At the HSE06 on r²SCAN geometries level, a Zn atom (neighbours O at 1.89, 1.95, 2.01 and 2.04 Å; nearest metal In at 2.99 Å; 3.77 Å from the defect) at interstitial H (charge +1; as a hydroxyl; nearest metals Ga at 2.3 Å, In at 2.6 Å, Ga at 2.6 Å, Zn at 2.7 Å and Ga at 2.9 Å) in InGaZnO4 in the amorphous phase (remark: such values missed their lab check; a learned potential made the glass) shows a quadrupole coupling C_Q of ⁶⁷Zn of -22.2 MHz and a field-gradient asymmetry η of 0.37.